First-principles data

According to HSE06, a vanadium substitutional on titanium in anatase TiO₂ (I4₁/amd) (charge -1, spin 1, about C2v symmetry, nucleus: Ti with 6 O at 1.93 to 2.01 Å, 3.0 Å from the atom with the most spin, mean of 2 alike) (remark: not checked against measurements) has a nuclear quadrupole coupling constant C_Q of ⁴⁷Ti of 1.36 MHz.
According to HSE06, Sc on Hf's site next to Ti on Hf's site in HfZrO4 (Pc) (polar orthorhombic phase, Hf and Zr in alternate (001) planes, charge 0, spin 1/2, about C1 symmetry, nucleus: Ti with 7 O at 1.86 to 2.34 Å, part of the defect, 2.16 Å from the atom with the most spin) (remark: not checked against measurements; a lower, rearranged state exists) has a nuclear quadrupole coupling constant C_Q of ⁴⁷Ti of 33.2 MHz and an electric field gradient asymmetry parameter of 0.87.
According to PBEsol on HSE06 geometries, a silicon substitutional on aluminum paired with a titanium substitutional on aluminum (SiAl–TiAl) in wurtzite AlN (charge +1, spin 1/2, about C1 symmetry, nucleus: Ti with 4 N at 1.95 to 2.06 Å, part of the defect and with the most spin) (remark: not checked against measurements) has a nuclear quadrupole coupling constant C_Q of ⁴⁷Ti of 28.8 MHz.
According to DD-PBE0 on HSE06 geometries, a palladium substitutional on titanium (PdTi) in tetragonal SrTiO₃ (I4/mcm) (charge -2, spin 1, about Ci symmetry, nucleus: Ti with 6 O at 1.80 to 2.02 Å, 3.9 Å from the atom with the most spin, mean of 4 alike) (remark: not checked against measurements; some of the distortion may be the host's own) has a nuclear quadrupole coupling constant C_Q of ⁴⁷Ti of -28.1 MHz.
According to PBEsol on HSE06 geometries, a silicon substitutional on hafnium paired with a titanium substitutional on hafnium (SiHf–TiHf) in monoclinic HfO₂ (P2₁/c) (charge -1, spin 1/2, about C1 symmetry, nucleus: Ti with 7 O at 2.01 to 2.33 Å and 1 Si at 2.83 Å, part of the defect and with the most spin) (remark: not checked against measurements) has a nuclear quadrupole coupling constant C_Q of ⁴⁷Ti of -42.9 MHz.
According to HSE06, a titanium substitutional on silicon paired with a native carbon interstitial (Ti_Si–Cᵢ) in 4H-SiC (4H polytype, charge -1, spin 1/2, on the quasi-cubic site of Si, about Cs symmetry, nucleus: Ti with 5 C at 1.91 to 2.09 Å, part of the defect, 1.91 Å from the atom with the most spin) (remark: not checked against measurements) has a nuclear quadrupole coupling constant C_Q of ⁴⁷Ti of -48.1 MHz and an electric field gradient asymmetry parameter of 0.20.
At the PBEsol on HSE06 geometries level, a titanium substitutional on hafnium paired with a hafnium-site vacancy (TiHf–VHf) in zircon-type HfSiO₄ (charge -1, spin 1/2, about C1 symmetry, nucleus: Ti with 7 O at 1.81 to 2.15 Å, part of the defect, 4.0 Å from the atom with the most spin) (remark: not checked against measurements; this charge is never the stable one) shows a nuclear quadrupole coupling constant C_Q of ⁴⁷Ti of -50.5 MHz.